We ran r²SCAN+rVV10 on Ni at an interstitial site in antimonselite (antimony triselenide) and found that its Bader charge on Ni for defect charge state q = +2 is 0.34 e, its Bader charge on Ni for defect charge state q = +1 is 0.31 e and its Bader charge on Ni for defect charge state q = 0 is 0.14 e.
We ran r²SCAN on Ni on Zn's site in MgZn7Se8 in F-43m (an ordered alloy, on the 24g site with 4 Se neighbours at a mean 2.46 Å) and found that its Bader charge on Ni for defect charge state q = +1 is 0.72 e, its Bader charge on Ni for defect charge state q = 0 is 0.73 e and its Bader charge on Ni for defect charge state q = -1 is 0.45 e.